Simulation summary

crystal, symmetry, case, theory, remark, result, measured
TiNi intermetallic, Pnma, with the lattice vectors of TiIr, HSE06, -, calculated band gap Eg 0.00 eV, "unstrained TiNi (phase not stated): band gap = 0 eV (metallic, no gap)"
CdMgSSe, Pm, -, r2SCAN+D3(BJ), -, static dielectric constant ε0 7.7, -
sodium nickel oxide (Na₂NiO₂), R-3m, -, PBEsol+DMFT, -, max. long-lived d moment (PM state) 1.658 μ_B; maximum equal-time d-shell moment 1.782 μ_B; m*/m_band 3.426, -
BaSiS₃, C2/m, -, r2SCAN, -, lowest q = 0 optical phonon frequency ν_opt (minus sign if imaginary) 56.00 cm^-1; mean high-frequency relative permittivity 4.567; mean long-wavelength refractive index 2.137, -
SnSi₂Ge₃, P3m1, -, AM05, -, density of states within about 0.2 eV of the Fermi energy 0.075 states/eV per atom, -
platinum nickel silicide (PtNiSi), P4/nmm, -, PBEsol, -, (ρλ)_ab 26.53 10⁻¹⁶ Ω m²; ρ0 × λ (∥ c) 36.41 10⁻¹⁶ Ω m²; Poisson's ratio (Hill) 0.355; longitudinal wave velocity of the polycrystalline aggregate 5.189 km/s; S-wave velocity of the polycrystalline material 2.457 km/s; θD from elastic constants 354.4 K, -
Rb4LiH5, R-3m, -, r2SCAN, -, reciprocal of the direction-averaged inverse hole effective mass 1.433 m_0, -
RuAgGaAl intermetallic, F-43m, -, r2SCAN, -, "density ρ 8.728 g cm⁻³; mean NN distance 2.663 Å; lattice parameter a 6.150 Å; ⟨dNN⟩ (Ag site, 8-fold coordination) 2.663 Å", -
CdSnP₂ chalcopyrite, -, -, B1WC, -, calculated band gap Eg 1.14 eV, band gap = 1.17 eV (chalcopyrite)
BaMg₆Al₂ intermetallic, P4/mmm, -, r2SCAN, -, lattice parameter a 4.783 Å; lattice parameter c 9.913 Å; density ρ 2.468 g cm⁻³; mean NN distance 2.974 Å, -
HfIrSn, F-43m, -, r2SCAN, -, density of states within about 0.2 eV of the Fermi energy 1.200 states/eV per atom; ⟨vF⟩ 2.848 10⁵ m/s; VRH shear modulus G 49.29 GPa; polycrystalline Young's modulus (Hill) 134.2 GPa; elastic tensor component C11 237.7 GPa; elastic tensor component C12 122.0 GPa, -
ruthenium copper bismuth oxide (RuCuBi₂O₆), R3, at p = 4 GPa, HISS, not the ground state, largest atomic spin magnetic moment 1.771 μ_B, -
CsBe4P3, P4/mmm, -1% uniaxial strain along [100], r2SCAN, without LO-TO splitting, top zone-centre optical mode 621 cm^-1, -
zinc aluminum gallium selenide (ZnAlGaSe₄), I-4, -, PBEsol, -, reciprocal of the direction-averaged inverse hole effective mass 0.333 m_0; VRH shear modulus G 25.72 GPa; polycrystalline Young's modulus (Hill) 64.18 GPa; elastic tensor component C11 61.62 GPa; elastic tensor component C12 29.42 GPa; elastic tensor component C13 33.32 GPa, -
Nb₄Ti₃Mo₂ intermetallic, P-3m1, -, HISS+SOC, -, density of states within about 0.2 eV of the Fermi energy 0.980 states/eV per atom, -
magnesium zinc oxide (Mg₃ZnO₄), C2/m, -1.5% isotropic strain within the (100) plane, PET-OMAD-S (machine-learned potential), -, cell volume per atom 9.2 Å³/atom, -
Ag₂Pd₃Sn₂ intermetallic, R3m, -, HSE06, -, cell volume per atom 18.4 Å³/atom, -
Ba₃InO₄F, I4/mcm, -, HSE06, -, calculated band gap Eg 4.75 eV, -
HfAg₅ intermetallic, P4/mmm, -, MACE-MPA-0 (machine-learned potential), -, E_f 0.02 eV/atom, -
Ge2Sn2S3Se, R3m, +3.38% shear strain between [1-100] and [0001], r2SCAN, doubtful: it relaxed to a cell whose proportions differ from the given one's by over 8%, total energy per atom referenced to zero strain 2.139 meV per atom; shear stress σs 0.815 GPa, -
BaSrCaMoO₆, F-43m, -, PET-MAD-S 1.6 (machine-learned potential), without LO-TO splitting, top zone-centre optical mode 824 cm^-1, -
vanadium tungsten germanide (V₆WGe), Pm-3, -, r2SCAN+SOC, -, density of states within about 0.2 eV of the Fermi energy 0.775 states/eV per atom, -
GeSe₂, P6₃mc, -, HSE06, doubtful, calculated smallest valence-to-conduction band gap at the same k-point 0.716 eV, GeSe2 (P21/c): band gap = 2.5 eV (crystalline)
Sc₃Ag₂Zn intermetallic, P4/mmm, with the lattice vectors of Sc₃Cu₂Zn, PBEsol, -, "mean NN distance 2.793 Å; ⟨dNN⟩ (Ag site, 8-fold coordination) 2.831 Å", -
Zn₃S₂Te, I-4m2, -1.5% strain applied along the [001] axis, LDA, -, total energy per atom referenced to zero strain 0.740 meV per atom; uniaxial stress (tension positive) -0.720 GPa, -
Sn₂TeSe₆, P-31m, -, HSE06+D3(BJ), -, cell volume per atom 25.1 Å³/atom, -
NbAl intermetallic, Cm, -, PBEsol, -, bulk resistivity at room temperature 114.9 μΩ·cm, -
tin silicide (SnSi₃), Cm, +3% isotropic strain within the (001) plane, HSE06, -, lowest q = 0 optical phonon frequency ν_opt (minus sign if imaginary) 68.11 cm^-1, -
CdGa₂S₃Se, P1, -, r2SCANh, -, cell volume per atom 23.6 Å³/atom, -
MgCd₂PbSSe₃, Pm, -, PBEsol, -, calculated band gap Eg 0.52 eV, -
CsKPdI₃Cl, Pm, -, HSE06, -, calculated band gap Eg 2.01 eV, -
SnPbTe2, R-3m, -, HSE06, -, calculated smallest valence-to-conduction band gap at the same k-point 0.719 eV, -